{"formula": "gas-phase fragmentation [Co(SiH₃)]⁻ → [SiH₃]⁻ + Co", "xc": "ωB97M-V//ωB97X-D3(BJ)", "remark": "not checked against measurements; the double hybrid and the other functionals disagree; a ground state's spin is unsure", "D(0 K) [eV]": 1.97}
{"formula": "dissociation of gaseous TiCl(OH)⁺ into Ti(OH) and Cl⁺", "xc": "ωB97M-V//ωB97X-D3(BJ)", "remark": "not checked against measurements; a ground state's spin is unsure", "D(0 K) [eV]": 10.76}
{"formula": "gas-phase elimination of the PF₃⁻ anion from Pd(PF₃)₂⁻ to leave Pd(PF₃)", "xc": "ωB97M-V//ωB97X-D3(BJ)", "remark": "not checked against measurements", "D(0 K) [eV]": 2.21}
{"formula": "gas-phase dissociation MoO(OMe)2⁺ → Mo(OMe)2 + O⁺", "xc": "ωB97M-V//ωB97X-D3(BJ)", "remark": "not checked against measurements; a ground state's spin is unsure", "D(0 K) [eV]": 13.13}
{"formula": "gas-phase fragmentation [Rh(PF₃)]⁻ → [PF₃]⁻ + Rh", "xc": "ωB97M-V//ωB97X-D3(BJ)", "remark": "not checked against measurements; unsure, as CCSD(T) disagrees; a ground state's spin is unsure; an atom's spin-orbit lowering may be too small", "D(0 K) [eV]": 3.75}
{"formula": "O atom loss from the rearranged gas-phase InOBr⁺ ion to give InBr⁺", "xc": "ωB97M-V//ωB97X-D3(BJ)", "remark": "not checked against measurements", "D(0 K) [eV]": 2.78}
{"formula": "gas-phase dissociation InH(OMe)2⁻ → InH(OMe) + OCH3⁻", "xc": "ωB97M-V//ωB97X-D3(BJ)", "remark": "not checked against measurements", "D(0 K) [eV]": 2.64}
{"formula": "Si(OH)⁻ + H dissociation channel of isolated SiH(OH)⁻", "xc": "ωB97M-V//ωB97X-D3(BJ)", "remark": "not checked against measurements", "D(0 K) [eV]": 3.08}
{"formula": "gas-phase dissociation LaHEt2⁺ (rearranged) → LaEt2⁺ + H", "xc": "ωB97M-V//ωB97X-D3(BJ)", "remark": "not checked against measurements", "D(0 K) [eV]": 0.74}
{"formula": "gas-phase dissociation ZrCpMe⁻ → ZrCp⁻ + CH3", "xc": "ωB97M-V//ωB97X-D3(BJ)", "remark": "not checked against measurements; a ground state's spin is unsure; spin-contaminated", "D(0 K) [eV]": 2.85}
{"formula": "dissociation of gaseous MoClBr⁺ into MoCl and Br⁺", "xc": "ωB97M-V//ωB97X-D3(BJ)", "remark": "not checked against measurements", "D(0 K) [eV]": 6.35}
{"formula": "unimolecular decomposition SnFCl₂⁻ → Cl⁻ + SnFCl in vacuum", "xc": "ωB97M-V//ωB97X-D3(BJ)", "remark": "not checked against measurements", "D(0 K) [eV]": 2.24}